Calculated properties

Q: What does PBEsol give for Tl on the Cd site (Tl$_{Cd}$) in cubic BeCd$_{3}$Se$_{4}$ [P-43m] (1 in 12)?
A: The net spin moment of the cell is 0.903 μB and the largest spin moment on one atom is 0.159 μB.

Task: estimate the r2SCAN result for Ga substituting for Cd in Cs2CdS2 [Ibam] (1 in 6).
Answer: net spin moment of the cell 1 μB and largest spin moment on one atom 0.235 μB

Q: What does LDA give for Rh on the Zn site (Rh$_{Zn}$) in zinc-blende ZnS [F-43m] (6.25% Rh)?
A: The net spin moment of the cell is 3 μB and the largest spin moment on one atom is 1.729 μB.

Q: What does GAM give for neutral antisite vanadium on the Sr sublattice in monoclinic SrAlVO$_{5}$ [C2/c] (32-atom cell)?
A: The net spin moment of the cell is 2.998 μB and the largest spin moment on one atom is 2.605 μB.

Q: What does r2SCAN give for neutral interstitial Cu (Cu$_{i}$) in tetragonal RbAuC$_{2}$ [P4/mmm] (32-atom cell) (remark: doubtful)?
A: The net spin moment of the cell is 0.295 μB and the largest spin moment on one atom is 0.007 μB.

Task: estimate the WC result for Mo on the Sn site (Mo$_{Sn}$) in chalcopyrite zinc tin phosphide [I-42d] (1 in 10).
Answer: net spin moment of the cell 2 μB and largest spin moment on one atom 1.091 μB

Task: estimate the r2SCAN result for Cd on the Ta site (Cd$_{Ta}$) in tetragonal zinc tantalate [P4$_{2}$/mnm] (1 in 8).
Answer: net spin moment of the cell 2.934 μB and largest spin moment on one atom 0.351 μB

Q: What does SCAN+rVV10 give for a neutral O vacancy (V$_{O}$) (2-fold site) in β-nickel oxalate (28-atom cell) (remark: not the ground state)?
A: The net spin moment of the cell is 8 μB and the largest spin moment on one atom is 1.724 μB.

Q: What does HSE06 give for Fe on the Ru site (Fe$_{Ru}$) in hexagonal RuIr$_{3}$Co$_{3}$ [P6$_{3}$/m] (1 in 4) (remark: doubtful)?
A: The net spin moment of the cell is 38.89 μB.

Q: What does Hartree-Fock give for Ti substituting for V in VPO4F [C2/c] (1 in 4)?
A: The net spin moment of the cell is 3 μB and the largest spin moment on one atom is 1.005 μB.

Q: What does r2SCAN give for Se substituting for N (3-fold site) in CaN6 [Fddd] (2.08% Se)?
A: The net spin moment of the cell is 1 μB and the largest spin moment on one atom is 0.194 μB.

Q: What does LDA give for neutral antisite Mn on the At sublattice (Mn$_{At}$) in monoclinic MnAt$_{2}$ [C2/m] (36-atom cell)?
A: The net spin moment of the cell is 4.043 μB and the largest spin moment on one atom is 4.726 μB.

Q: What does PBEsol+U give for Mn on the Fe site (Mn$_{Fe}$) in monoclinic LiFeAl$_{2}$O$_{6}$ [C2/m] (1 in 5) (remark: not the ground state)?
A: The net spin moment of the cell is 14 μB and the largest spin moment on one atom is 2.895 μB.

Task: estimate the r2SCAN result for the neutral Zr self-interstitial (Zr$_{i}$) in monoclinic ZrVSi$_{2}$O$_{7}$ [C2] (33-atom cell).
Answer: net spin moment of the cell 7 μB and largest spin moment on one atom 2.629 μB

Q: What does PBEsol give for Ag substituting for Ni in K3NiO2 [P41212] (1 in 4) (remark: doubtful: two programs disagree under PBEsol)?
A: The net spin moment of the cell is 3 μB.

Q: What does r²SCAN+rVV10 give for Ba on the Rb site (Ba$_{Rb}$) in cubic Rb$_{2}$PdH$_{6}$ [Fm-3m] (1 in 8) (remark: doubtful)?
A: The net spin moment of the cell is 0.111 μB and the largest spin moment on one atom is 0.006 μB.